[r²SCAN-D4/SMD//B3LYP-D4] aqueous reaction CH3C(O)OOH + H14Si9 (SMILES [SiH2]1[SiH]2[SiH2][SiH]3[SiH2][SiH]1[SiH2][SiH]3[SiH2]2) → CH3COOH + H14OSi9 (SMILES O1[SiH]2[SiH2][SiH]3[SiH2][SiH]1[SiH2][SiH]([SiH2]2)[SiH2]3), 1 M undissociated species in pure water, implicit solvent only (remark: checked against only a few measurements): G(products) − G(reactants) at 25 °C = -454.5 kJ mol⁻¹
[LC-ωPBE-D3(BJ)/SMD//B3LYP-D4] the aqueous reaction H2O + Si(OH)(OSiH3)(NHSiH3)2 → SiH3(NH2) + Si(OH)2(OSiH3)(NHSiH3), undissociated molecules at 1 mol/L in pure water, no explicit solvent (remark: checked against only a few measurements): G(products) − G(reactants) at 25 °C = -29.6 kJ mol⁻¹